orthorhombic Cr1 Ge2 Si2 W1 (Amm2), biaxially strained by +2% in the (001) plane by DFT (PBE) → cell volume per atom 14 Å³ per atom
AuIn (P3m1) by PBE+D3 → near-Fermi-level density of states (DOS, window half-width ≈ 0.4 eV) 0.343 states/eV per atom
Hf1 S1 Se1, sheet, in-plane strain: +1%, biaxial by HSE06@PBE → calculated direct gap Eg,dir 2.613 eV
rhombohedral ordered AlSe₀.₅S₀.₅ (R3m) by DFT-LDA → effective mass of electrons 0.43 m₀